First-principles data

A Ga atom (bonded to 4 O; 2.33 Å from the defect) at an O vacancy (charge +2; the missing O was bonded to 1 Ga and 2 Zn; nearest metals Zn at 2.3 Å, Ga at 2.3 Å, Ga at 3.0 Å, Zn at 3.2 Å and Ga at 3.8 Å) in amorphous InGaZnO4 with a low mass density of 5.53 g cm⁻³ was studied in r2SCAN (remark: such values missed their lab check; a learned potential made the glass; includes a lasting rearrangement of the glass), where its nuclear quadrupole coupling constant C_Q of ⁷¹Ga equals 29.5 MHz and its quadrupole asymmetry parameter η equals 0.51.